Computed values

LDA run on ordered Ta2.5Nb0.5Rh (P-4m2) (remark: doubtful: it includes the strain energy of another functional's geometry) finished: enthalpy of formation = -0.30 eV/atom